Nb2PdSn (space group Fm-3m)
functional: r2SCAN
crystal density: 9.45 g/cm^3
ΔE vs. competing phases: 308 meV/atom
E_coh: 5.08 eV atom⁻¹
electronic DOS g(EF): 0.89 per eV per atom